Calculated properties

Crystal & System & Functional & Remark & Atomic layer deposition window, upper temperature (scanned 50–400 °C) [°C] \\
\hline
thermal ALD of CoAl on Al/Co-terminated CoAl(110) from Co(tmeda)Cl2, then Al(N(CH3)2)3, then H2 & doses: 10 Pa for 2 s then 100 Pa for 10 s then 100 Pa for 10 s, with 5 s purges, tmeda: tetramethylethylenediamine & a mean-field microkinetic model on optB88-vdW//rev-vdW-DF2 (worse than guessing on published processes) & this model missed its lab check; the window may not be saturated; the model has no sink for the precursor's carbon, so any that stays limits growth; no sign that the precursor is stable & 400 \\
thermal ALD Ir on Ir(111), pulse sequence IrH(PF₃)₄ → O₂ → NH₃ & doses: 10 Pa for 2 s then 100 Pa for 10 s then 100 Pa for 10 s, with 5 s purges & a mean-field microkinetic model on r2SCAN+rVV10//rev-vdW-DF2 (worse than guessing on published processes) & this model missed its lab check & 75 \\
thermal ALD of Ni on Ni(111) from Ni(CH2CHCH2)Cp, then O2 & doses: 10 Pa for 2 s then 100 Pa for 10 s, with 5 s purges & a mean-field microkinetic model on r2SCAN+rVV10//rev-vdW-DF2 (worse than guessing on published processes) & this model missed its lab check; the growth of metal is probably false, as such processes give oxides; the model has no sink for the precursor's carbon, so any that stays limits growth; no sign that the precursor is stable; saturation is unsure, as dense layers rebuild the surface & 400 \\